Simulation summary

binary-encounter-Bethe (BEB) theory on G0W0 levels//ωB97X-D3(BJ) predicts that gaseous PbOCl2 (name: dichlorooxolead) (remark: not checked against measurements; too low, as an outer core shell is left out) has a σ<sub>ion</sub> (total, electron impact, 12 eV) of 0.166 Å², a σ<sub>ion</sub> (total, electron impact, 15 eV) of 1.70 Å², a σ<sub>ion</sub> (total, electron impact, 20 eV) of 4.63 Å², a σ<sub>ion</sub> (total, electron impact, 30 eV) of 8.47 Å², a σ<sub>ion</sub> (total, electron impact, 50 eV) of 11.5 Å² and a σ<sub>ion</sub> (total, electron impact, 70 eV) of 12.0 Å².

binary-encounter-Bethe (BEB) theory on G0W0 levels//ωB97X-D3(BJ) predicts that gaseous CuH(hfac) (name: (hexafluoroacetylacetonato)hydridocopper) (remark: not checked against measurements) has a σ<sub>ion</sub> (total, electron impact, 12 eV) of 0.251 Å², a σ<sub>ion</sub> (total, electron impact, 15 eV) of 1.06 Å², a σ<sub>ion</sub> (total, electron impact, 20 eV) of 3.82 Å², a σ<sub>ion</sub> (total, electron impact, 30 eV) of 9.92 Å², a σ<sub>ion</sub> (total, electron impact, 50 eV) of 16.8 Å² and a σ<sub>ion</sub> (total, electron impact, 70 eV) of 19.7 Å².

binary-encounter-Bethe (BEB) theory on G0W0 levels//ωB97X-D3(BJ) predicts that gaseous CH2=CMeCOOMe (name: methyl methacrylate) (remark: not checked against measurements) has a σ<sub>ion</sub> (total, electron impact, 12 eV) of 0.364 Å², a σ<sub>ion</sub> (total, electron impact, 15 eV) of 1.49 Å², a σ<sub>ion</sub> (total, electron impact, 20 eV) of 4.66 Å², a σ<sub>ion</sub> (total, electron impact, 30 eV) of 9.74 Å², a σ<sub>ion</sub> (total, electron impact, 50 eV) of 14.3 Å² and a σ<sub>ion</sub> (total, electron impact, 70 eV) of 15.5 Å².

binary-encounter-Bethe (BEB) theory on G0W0 levels//ωB97X-D3(BJ) predicts that gaseous RhO(OH)2 (name: dihydroxooxorhodium) (remark: not checked against measurements) has a σ<sub>ion</sub> (total, electron impact, 12 eV) of 0.270 Å², a σ<sub>ion</sub> (total, electron impact, 15 eV) of 1.26 Å², a σ<sub>ion</sub> (total, electron impact, 20 eV) of 3.45 Å², a σ<sub>ion</sub> (total, electron impact, 30 eV) of 6.68 Å², a σ<sub>ion</sub> (total, electron impact, 50 eV) of 9.74 Å² and a σ<sub>ion</sub> (total, electron impact, 70 eV) of 10.8 Å².

binary-encounter-Bethe (BEB) theory on G0W0 levels//ωB97X-D3(BJ) gives gaseous SiMe3(OAc) (name: (acetato)trimethylsilane) (remark: not checked against measurements) a σ<sub>ion</sub> (total, electron impact, 12 eV) of 0.312 Å², a σ<sub>ion</sub> (total, electron impact, 15 eV) of 1.86 Å², a σ<sub>ion</sub> (total, electron impact, 20 eV) of 6.44 Å², a σ<sub>ion</sub> (total, electron impact, 30 eV) of 13.3 Å², a σ<sub>ion</sub> (total, electron impact, 50 eV) of 19.0 Å² and a σ<sub>ion</sub> (total, electron impact, 70 eV) of 20.4 Å².

binary-encounter-Bethe (BEB) theory on G0W0 levels//ωB97X-D3(BJ) gives gaseous HfCl2(OH)2 (name: dichlorodihydroxohafnium) (remark: not checked against measurements) a σ<sub>ion</sub> (total, electron impact, 12 eV) of 0.101 Å², a σ<sub>ion</sub> (total, electron impact, 15 eV) of 2.01 Å², a σ<sub>ion</sub> (total, electron impact, 20 eV) of 5.45 Å², a σ<sub>ion</sub> (total, electron impact, 30 eV) of 10.1 Å², a σ<sub>ion</sub> (total, electron impact, 50 eV) of 13.9 Å² and a σ<sub>ion</sub> (total, electron impact, 70 eV) of 14.8 Å².

binary-encounter-Bethe (BEB) theory on Hartree-Fock orbitals with an ωB97M-V threshold gives gaseous MoF5(hmds) (name: (bis(trimethylsilyl)amido)pentafluoromolybdenum) (remark: not checked against measurements) a σ<sub>ion</sub> (total, electron impact, 12 eV) of 0.192 Å², a σ<sub>ion</sub> (total, electron impact, 15 eV) of 1.30 Å², a σ<sub>ion</sub> (total, electron impact, 20 eV) of 6.67 Å², a σ<sub>ion</sub> (total, electron impact, 30 eV) of 16.8 Å², a σ<sub>ion</sub> (total, electron impact, 50 eV) of 26.6 Å² and a σ<sub>ion</sub> (total, electron impact, 70 eV) of 29.6 Å².

binary-encounter-Bethe (BEB) theory on G0W0 levels//ωB97X-D3(BJ) predicts that gaseous CF3I (name: trifluoroiodomethane) (remark: not checked against measurements) has a σ<sub>ion</sub> (total, electron impact, 12 eV) of 0.384 Å², a σ<sub>ion</sub> (total, electron impact, 15 eV) of 1.37 Å², a σ<sub>ion</sub> (total, electron impact, 20 eV) of 3.07 Å², a σ<sub>ion</sub> (total, electron impact, 30 eV) of 5.96 Å², a σ<sub>ion</sub> (total, electron impact, 50 eV) of 8.59 Å² and a σ<sub>ion</sub> (total, electron impact, 70 eV) of 9.39 Å².

binary-encounter-Bethe (BEB) theory on G0W0 levels//ωB97X-D3(BJ) gives gaseous ZnCl(OAc) (name: (acetato)chlorozinc) (remark: not checked against measurements) a σ<sub>ion</sub> (total, electron impact, 12 eV) of 0.115 Å², a σ<sub>ion</sub> (total, electron impact, 15 eV) of 1.27 Å², a σ<sub>ion</sub> (total, electron impact, 20 eV) of 3.79 Å², a σ<sub>ion</sub> (total, electron impact, 30 eV) of 7.82 Å², a σ<sub>ion</sub> (total, electron impact, 50 eV) of 11.7 Å² and a σ<sub>ion</sub> (total, electron impact, 70 eV) of 12.9 Å².

binary-encounter-Bethe (BEB) theory on Hartree-Fock orbitals with an ωB97M-V threshold gives gaseous RuHCl2 (name: dichlorohydridoruthenium) (remark: not checked against measurements) a σ<sub>ion</sub> (total, electron impact, 12 eV) of 0.0901 Å² and a σ<sub>ion</sub> (total, electron impact, 15 eV) of 1.33 Å².

binary-encounter-Bethe (BEB) theory on G0W0 levels//ωB97X-D3(BJ) predicts that gaseous NbO2F (name: fluorodioxoniobium) (remark: not checked against measurements) has a σ<sub>ion</sub> (total, electron impact, 12 eV) of 0.0517 Å², a σ<sub>ion</sub> (total, electron impact, 15 eV) of 0.761 Å², a σ<sub>ion</sub> (total, electron impact, 20 eV) of 2.56 Å², a σ<sub>ion</sub> (total, electron impact, 30 eV) of 5.12 Å², a σ<sub>ion</sub> (total, electron impact, 50 eV) of 7.60 Å² and a σ<sub>ion</sub> (total, electron impact, 70 eV) of 8.53 Å².

binary-encounter-Bethe (BEB) theory on G0W0 levels//ωB97X-D3(BJ) gives gaseous AlH2(SiH3) (name: dihydrido(silyl)aluminium) (remark: not checked against measurements) a σ<sub>ion</sub> (total, electron impact, 12 eV) of 0.488 Å², a σ<sub>ion</sub> (total, electron impact, 15 eV) of 2.07 Å², a σ<sub>ion</sub> (total, electron impact, 20 eV) of 4.70 Å², a σ<sub>ion</sub> (total, electron impact, 30 eV) of 7.72 Å², a σ<sub>ion</sub> (total, electron impact, 50 eV) of 9.21 Å² and a σ<sub>ion</sub> (total, electron impact, 70 eV) of 9.02 Å².